At the r²SCAN level, a Sb<sub>Mn</sub> center in L10 MnAl (1 in 16) shows a substitution energy of 2.30 eV.